Simulation summary

Calculations on the band of the antisymmetric C-H stretch of CH3 bonded to C (2 modes per cell) at the reacting site after the step EtSH → SEt* + H* (EtSH dissociates at a bond to H) on clean (110) surface of molybdenum (lateral cell size 1.1 nm²) with r²SCAN+rVV10 (remark: not checked against measurements; the product may have lower forms) yield an infrared intensity I⊥ (per cell, field perpendicular to the surface plane) of 2.9 km/mol. Calculations on an unsupported 8-cation-layer ZrO2 (112) slab cleaved from the tetragonal P42/nmc phase (Miller indices referred to a 3.6 × 3.6 × 5.2 Å cell, 1 HCl adsorbed per 37 Å² surface cell on each side) with r²SCAN+rVV10 (remark: not checked against measurements; it may have no barrier to the lower form; sensitive to the arrangement of H; only metastable) yield an avg. bond length (cation layer no. 1 from the higher-vacuum-level surface) of 2.131 Å, an avg. bond length (cation layer no. 2 from the higher-vacuum-level surface) of 2.114 Å, an avg. bond length (cation layer no. 3 from the higher-vacuum-level surface) of 2.169 Å, an avg. bond length (cation layer no. 4 from the higher-vacuum-level surface) of 2.150 Å, an avg. bond length (cation layer no. 5 from the higher-vacuum-level surface) of 2.149 Å and an avg. bond length (cation layer no. 6 from the higher-vacuum-level surface) of 2.170 Å. With rev-vdW-DF2, we obtain for on Ru(10-11), the step Ru(cyclo-C(CHCH3)CHCHCHCH)(a) → Ru(a) + cyclo-C(CHCH3)CHCHCHCH(a) (remark: this method missed its lab check) a reaction barrier measured from the adsorbed reactant of 0.27 eV. Calculations on CH3CH2CHC/C54-TiSi2(131) (Si/Ti-terminated, axis convention a < b < c) with rev-vdW-DF2 yield a d(C_ads–Si_surf), shortest of 1.90 Å, a d(C_ads–Ti_surf), shortest of 2.23 Å, a d(H_ads–Ti_surf), shortest of 2.14 Å and a maximum C–C bond distance in the adsorbate of 1.54 Å.